Calculated properties

alpha-Co [P6<sub>3</sub>/mmc, no. 194], +2% uniaxial strain along [1-100], other dimensions held; PBEsol; softest optical mode frequency at q = 0 (negative if unstable) 158.0 cm⁻¹
monoclinic La<sub>2</sub>Ag<sub>3</sub>Ga [Cm, no. 8]; AM05; computed energy gap 0.00 eV
orthorhombic La<sub>2</sub>RhGe [Amm2, no. 38]; rMS-RPBEl; mean atomic volume 25.3 Å³ per atom
BiNbO4 [P2/c]; r²SCAN; average ε<sub>∞</sub> 6.298; n<sub>avg</sub> (long-wavelength limit, mean over directions) 2.510